Calculated properties

HISS predicts that interstitial H atom in the vicinity of the a-Al2O3/a-In3GaZn2O8 interface (d = 3.2 Å from interface 1 into a-Al2O3, bonding: 1 O (q = +1), 2 Al + 1 Zn (q = -1)) (remark: one site in one model; one charge is only metastable; its depth differs with its charge; the same calculation in HSE06 missed its lab check) has a (+1/-1) charge transition level above the a-In3GaZn2O8 VBM of 4.41 eV.
r2SCAN meta-GGA gives an O vacancy near the interface of amorphous HfO2 on amorphous In3GaZn2O8 (1.7 Å into the amorphous In3GaZn2O8 from interface 1, at a site bonded to 1 Ga + 2 In + 1 Zn) (remark: one site in one model; the glass itself may hold the carrier; a nearby site is lower; a lower state of another sort isn't counted; a lower structure may be missing; the same calculation in HSE06 missed its lab check) a (+2/0) charge transition level above the a-In3GaZn2O8 VBM of 0.93 eV.